First-principles data

We ran r²SCAN+rVV10 on tetragonal Ga1 P1 Se4 (I-4) and found that its formation energy is -0.4 eV per atom.
When tetragonal Ba1 Pt1 Sn1 Zn2 (I4mm) is calculated with DFT (r2SCAN), the formation energy is -0.6 eV per atom.
We ran r²SCAN+rVV10 on monoclinic La1 Rb1 Se3 Sn1 (P2<sub>1</sub>/m) and found that its formation energy is -1.5 eV per atom.
We ran DFT (r2SCAN) on Ti4V3Cr5 (Amm2) and found that its formation energy is 0.1 eV per atom.
We ran r²SCAN+rVV10 on C₅H₂AgN₅ (Pna2₁, orthorhombic) and found that its formation energy is 0.2 eV per atom.
When cubic F8 Np1 Tl3 (Pm-3m) is calculated with DFT (r2SCAN), the formation energy is -2.8 eV per atom.
We ran DFT (r2SCAN) on Sr3Zn2Ga9 (Immm) and found that its formation energy is -0.4 eV per atom.
When Sr(OH)I (C2/m) is calculated with DFT (r2SCAN), the formation energy is -2.0 eV per atom.
We ran DFT (r2SCAN) on orthorhombic Mo6 Nb1 Ta2 W3 (Immm) and found that its formation energy is -0.1 eV per atom.
When orthorhombic K1 P2 Se6 Y1 (P2<sub>1</sub>2<sub>1</sub>2<sub>1</sub>) is calculated with r²SCAN+rVV10, the formation energy is -0.9 eV per atom.
When triclinic F5 O7 V4 (P1) is calculated with r²SCAN+U, the formation energy is -2.6 eV per atom.
When monoclinic Au6 Mn1 Sn1 (C2/m) is calculated with DFT (r2SCAN), the formation energy is -0.1 eV per atom.
We ran r²SCAN+rVV10 on triclinic C<sub>8</sub>H<sub>5</sub>N<sub>5</sub> (P-1) and found that its formation energy is 0.2 eV per atom.
When tetragonal Fe1 Nb2 Pt9 (P4/mmm) is calculated with DFT (r2SCAN), the formation energy is -0.5 eV per atom.
We ran DFT (r2SCAN) on trigonal Gd1 O2 Se1 Tb1 (P3m1) and found that its formation energy is -3.4 eV per atom.
When Na2Ag2NpTe4 (C2/m) is calculated with r²SCAN+rVV10, the formation energy is -0.8 eV per atom.
We ran r²SCAN+rVV10 on monoclinic Br3 Ca1 H4 N1 (P2<sub>1</sub>) and found that its formation energy is -1.2 eV per atom.
We ran DFT (r2SCAN) on tetragonal Mg1 Rh5 Zr4 (P4/mmm) and found that its formation energy is -0.8 eV per atom.
We ran DFT (r2SCAN) on hexagonal Mg18 Si13 Sr5 (P-62m) and found that its formation energy is -0.3 eV per atom.
We ran DFT (r2SCAN) on trigonal K3 O9 Os2 Sc1 (P-3m1) and found that its formation energy is -1.9 eV per atom.
We ran DFT (r2SCAN) on orthorhombic Ca1 Cd1 F6 Rb1 (Imma) and found that its formation energy is -2.8 eV per atom.
We ran DFT (r2SCAN) on trigonal Cs3 O6 Pa1 Pb2 (P-3m1) and found that its formation energy is -2.2 eV per atom.
We ran r²SCAN+rVV10 on trigonal Br6 Ge1 Ho1 Tl1 (P312) and found that its formation energy is -1.3 eV per atom.
We ran DFT (r2SCAN) on Na3CrNp2N6 (C2/m) and found that its formation energy is -0.9 eV per atom.